{"formula": "Ga4GeSb2Te", "sg": "I-4", "case": "temperature: 300", "xc": "Boltzmann equation in the hybrid HSE06", "directionally averaged HSE06 κL at 300 K [W/m-K]": 12.75, "LTC in the most thermally resistive direction at 300 K from the phonon Boltzmann equation at the HSE06 level [W/m-K]": 11.26, "ratio of maximum to minimum directional lattice thermal conductivity at 300 K from the Boltzmann transport equation with HSE06": 1.20, "HSE06 mean relative line width of the phonon modes at 300 K from the Peierls-Boltzmann equation [%]": 0.73, "relative weight of the Wigner coherence term in κ_lat at 300 K (BTE with the HSE06 hybrid functional) [%]": 0.67}